| crystal | space group | case | theory | remark | A_iso(²⁹Si) [MHz] | A_dip(²⁹Si) (A∥ = A_iso + 2A_dip) [MHz] |
|---|---|---|---|---|---|---|
| 4H-carborundum | #186 | boron substitutional on silicon neighboring a missing carbon atom, 4H polytype, charge 0, spin 1/2, on the hexagonal site of C and the quasi-cubic site of Si, about Cs symmetry, nucleus: Si with 4 C at 1.88 Å, 3.04 Å from the atom with the most spin | r2SCAN on HSE06 geometries | the isotropic part lacks core polarization | -25.7 | -2.25 |
| diamond cubic elemental silicon | - | substitutional technetium impurity, charge 0, spin 1/2, about D2d symmetry, nucleus: Si with 4 Si at 2.36 Å, 5.93 Å from the atom with the most spin, mean of 4 alike | PBEsol on HSE06 geometries | another electronic state than HSE06's; not a gapped ground state in this method; the isotropic part lacks core polarization | 0.02 | 0.25 |